DFT results

Calculations on an Al adatom on Al(100) with r2SCAN+rVV10 yield an adatom–Al bond length (shortest) at the most stable site of 2.65 Å, a height above the topmost atom of the clean surface at the most stable adsorption site of 1.60 Å and a size of the adatom's Hirshfeld spin moment at its lowest-energy binding site of 0.23 μ_B.